Calculated properties

Task: estimate the r²SCAN+rVV10 result for a surface Zn atom (bonded to 3 O, and to N of the adsorbate; 0.1 Å above the adsorbate-free surface's top heavy atom; one of 2 alike) beside the adsorbed product of the step ZrCp(NMe2)3 → Zr(C5H5)(NMe2)2* + NMe2* on bare (10-10) facet of hexagonal wurtzite ZnO (0.75 nm⁻² coverage) (remark: the product may have lower forms).
Answer: smallest bonded Zn–O distance 1.93 Å, longest Zn–O bond 2.05 Å and bond length between surface Zn and adsorbate N 2.06 Å